First-principles data

BLYP+U run on B1 NdP(001) surface, 5.8 Å film finished: largest atomic spin magnetic moment = 2.867 μ_B